Calculated properties

| crystal | space group | theory | bulk modulus [GPa] | lab value |
|---|---|---|---|---|
| SrBe11As2P6 | I-4m2 | r²SCAN+rVV10 | 88 | - |
| lead hafnate (PbHfO3) | #161 | r²SCAN+rVV10 | 118 | PbHfO3 (orthorhombic perovskite, Pbam): bulk modulus = 142 GPa |
| Ca4NiO5 | #12 | r2SCAN | 125 | - |
| LiTaW3Si8N16 | #160 | r2SCAN | 118 | - |
| Pd6ZrO8 | #225 | r2SCAN | 168 | - |
| Ni5SbTe2 | I4/mmm | r²SCAN+rVV10 | 50 | - |
| ErCoSi | #62 | r2SCAN | 108 | - |
| Fe3Ni2Pd6Si2 | I-43m | r2SCAN | 191 | - |
| CaHgTi2O6 | #26 | r2SCAN | 138 | - |
| Li5Cu(PO4)2 | #6 | r²SCAN+U | 83 | - |
| PbZrMoO6 | #160 | r2SCAN | 119 | - |
| V4C3 | Cmmm | PBEsol | 262 | - |
| AgZn3 | #187 | r2SCAN | 98 | - |
| Ag3Au3Ge10P12 | #5 | r²SCAN+rVV10 | 82 | - |
| AlGe2Si2As | #156 | r²SCAN+rVV10 | 82 | - |
| Fe3Ga2Al6 | P-1 | r2SCAN | 106 | - |
| spinel CaY2S4 | - | r2SCAN | 61 | - |
| tetragonal NiZn | - | r2SCAN | 171 | - |
| Cu2GaAl2 | P-3m1 | r2SCAN | 111 | - |
| tungsten oxydichloride (WOCl2) | #71 | r²SCAN+U+rVV10 | 49 | - |
| LiAlW2Si3N8 | P63/mmc | r2SCAN | 159 | - |
| BaPbHf2(BO3)4 | R32 | r2SCAN | 108 | - |
| NaGeS2 | #166 | r²SCAN+rVV10 | 57 | - |
| ThAsH | #187 | r2SCAN | 108 | - |
| MnPdPt2O6 | #10 | r²SCAN+U | 207 | - |
| C2H6B2F2 | P-1 | r²SCAN+D4 | 8 | - |
| Sc2B2O | #166 | r2SCAN | 192 | - |
| NiGaAlO4 | #74 | r²SCAN+U+rVV10 | 216 | - |
| Cu2Ta4O11 | C2/c | r²SCAN+U | 189 | - |
| TaMn | #221 | r2SCAN | 254 | - |
| TlPt3O6 | #65 | PBEsol | 203 | - |
| Rb3Ca2VMo2O12 | #9 | r2SCAN | 40 | - |